| crystal | space group | system | functional | remark | result | observed |
|---|---|---|---|---|---|---|
| MgLiCsS2 | C2/m | - | HSE | - | volume 25.2 Å³/atom | - |
| SnNi4SiO8 | F-43m | 2 GPa | LDA+U | - | largest spin moment on one atom 1.738 μB | - |
| SnGa2Ag4Sr2Si | C2 | - | HSE | - | volume 22.8 Å³/atom | - |
| NbTaRb2O6 | Imm2 | fixed K2TaNbO6 cell | r²SCAN | - | mean distance to the nearest neighbour 2.100 Å; mean distance from the Rb site to its 12 nearest neighbours 2.832 Å | - |
| Sc2SbSe | R-3m | - | GGA-PBEsol | - | volume 22.0 Å³/atom | - |
| CaF2-type cobalt disilicide | - | - | GGA-PBEsol | - | shear modulus (Hill average) 81.76 GPa; Young's modulus (Hill average) 215.3 GPa; elastic constant C11 274.0 GPa; elastic constant C12 156.4 GPa; elastic constant C44 102.0 GPa; Poisson's ratio (Hill average) 0.317 | Young's modulus = 160 GPa, C11 = 225 GPa (single crystal, 298 K, ultrasonic), C12 = 138 GPa (single crystal, 298 K, ultrasonic), C44 = 84 GPa (single crystal, 298 K, ultrasonic) |
| GdCsO2 | P63/mmc | - | GGA-PBEsol | - | net moment 1.75 μB/atom | - |
| IrNi2InB | P4/mmm | - | HSE | - | volume 12.5 Å³/atom | - |
| TiZrBa2N4 | P4mm | biaxially strained by +2.4% in the (001) plane | LAK | - | computed band gap 1.40 eV | - |
| GaCo2Nb2Sb | I-42d | - | GGA-PBEsol | doubtful | mean electron mass 0.27 m_e | - |
| ScGeIO6 | P312 | - | HISS | doubtful | hole mass (harmonic mean over directions) 0.597 m_e | - |
| NbVHf2N4 | P3m1 | - | MACE-MPA-0 (machine-learned potential) | - | shear modulus (Hill average) 142.9 GPa; Young's modulus (Hill average) 362.0 GPa; elastic constant C11 471.2 GPa; elastic constant C12 148.2 GPa; elastic constant C13 156.7 GPa; elastic constant C33 460.8 GPa | - |